rev-vdW-DF2 predicts that RuF₅* + Al* -> RuF₄* + AlF* on Ru (0001) (remark: this method missed its lab check; further bonds break past the saddle) has a barrier height from the separately adsorbed reactants of 0.09 eV.
B3LYP-D4/C-PCM gives aqueous-phase scission of the indium–nitrogen bond in In(OH)₂(H₂O)-NHIn(OH)₂(H₂O) (a molecular model for InN) by the F⁻ ion (3 further explicit waters, etchant at 1 mol/L, a path on which the metal first binds the new group) (remark: this method missed its lab check; the metal has fewer neighbors than in many solids, so may react far more easily than its film; the metal may hold too few waters; ωB97M-V's barriers on metals are below measured ones; forms with a further bridge, which can be much lower, were left out) a Gibbs free energy increase at 25 °C between the two points that define the ωB97M-V barrier of 68.5 kJ/mol.